rev-vdW-DF2 run on CH3O adsorbed on the Ir(111) surface with 1.9 preadsorbed EtCp ligands per nm², simulation cell of 1.61 nm² in the surface plane finished: total net Bader charge summed over the adsorbate atoms = -0.48 e, change in surface work function after adsorption = 0.08 eV, highest-frequency harmonic mode of the adsorbate = 2904 cm-1